Compound; Space group; Method; Result
molybdenum dioxydifluoride (MoO₂F₂); Cmcm, no. 63; r2SCAN+rVV10; "band gap pressure coefficient -32.8 meV/GPa; calculated volumetric deformation potential of the energy gap 1.05 eV; calculated logarithmic volume derivative of the minimum direct bandgap 2.78 eV; K 31.9 GPa"
HfNb₂Al₄; I4/mmm, no. 139; r²SCAN; DOS at the Fermi level 0.23 per eV per atom
KSrReH9; Pnma; r²SCAN; "Bader partial charge averaged over K sites 0.82 e; Bader partial charge averaged over Sr sites 1.48 e; Bader partial charge averaged over Re sites 1.12 e; Bader partial charge averaged over H sites -0.38 e"
Rb₃PtH₅; P4/mbm, no. 127; r2SCAN shifted to the HSE06 gap; "direct optical absorption onset E_onset at 1 μm⁻¹ 4.27 eV; calculated optical absorption onset relative to Eg 0.59 eV; direct optical absorption onset E_onset at 10 μm⁻¹ 4.46 eV; direct absorption coefficient at 589 nm 0.00 per μm; η_max of an ideal 0.5 μm thick solar cell (direct transitions only) 0.0 %"
Sn₄SbTe₂Se; P2/m, no. 10; r2SCAN+rVV10; normalized first moment of the occupied Se 4p projected density of states about EF -3.27 eV
MgMn₂Pd₅; I4/mmm, no. 139; r²SCAN; "stiffness matrix element C11 196 GPa; stiffness matrix element C12 90.2 GPa; stiffness matrix element C13 129 GPa; stiffness matrix element C33 174 GPa; stiffness matrix element C44 84.0 GPa; stiffness matrix element C66 61.9 GPa"
BaLaPt2Sb2; P-3m1; r2SCAN+rVV10; "reflectivity at 450 nm 29 %; reflectivity at 550 nm 35 %; reflectivity at 633 nm 42 %; reflectivity at 650 nm 42 %"
Sc₂MnPtC; P4/mmm, no. 123; r²SCAN; "stiffness matrix element C11 275 GPa; stiffness matrix element C12 55.8 GPa; stiffness matrix element C13 60.6 GPa; stiffness matrix element C33 295 GPa; stiffness matrix element C44 65.5 GPa; stiffness matrix element C66 69.2 GPa"
Ni₂ZnSi₂; P3̄m1, no. 164; r²SCAN; "Bader partial charge averaged over Ni sites -0.56 e; Bader partial charge averaged over Zn sites 0.40 e; Bader partial charge averaged over Si sites 0.36 e"
LiInAs₂O₇; C2, no. 5; r2SCAN shifted to the HSE06 gap; "refractive index at 589 nm in a direction 4° from the a axis 1.76; index of refraction at 589 nm almost perpendicular to the ab-plane 1.77; refractive index at 589 nm for light polarized along b 1.79"
CaRh₂Ga; P6₃/mmc, no. 194; r²SCAN; formation energy from the elements -0.68 eV/atom
Ag₂Au₆Sn; C2/m, no. 12; r²SCAN; "unscreened Drude plasma frequency ħω_p 6.87 eV; lowest bare plasma energy over all polarisations 6.51 eV; plasmonic quality factor −ε1/ε2 at 633 nm 1.5; percentage of solar radiation absorbed by an opaque slab 23 %; visible light transmittance of a 10 nm film 35 %; hyperbolic window width 0.00 eV"
MnPdAs2; Pmn21; r2SCAN + spin-orbit coupling; "magnetocrystalline anisotropy energy per unit volume 0.083 MJ/m³; magnetocrystalline anisotropy energy 0.036 meV per magnetic atom; spin part of the magnetisation 0.60 T"
HgAlSeBr; P3m1, no. 156; HSE06; "calculated direct band gap 2.74 eV; calculated band gap with SOC 2.19 eV; calculated minimum vertical band gap in the presence of SOC 2.72 eV"
Sc2Mg3Zn3; Pm; r²SCAN; DOS at the Fermi level 0.46 per eV per atom
stibioclaudetite (SbAsO₃); P2₁/c, no. 14; r2SCAN+rVV10; "in-plane conduction-band effective mass 1.1 m0; electron density-of-states effective mass 1.6 m0; conduction band effective density of states Nc at room temperature 5.3e+19 cm⁻³; CB1–CB2 separation 0.08 eV; hole eff. mass 3.4 m0; in-plane hole effective mass 4.7 m0"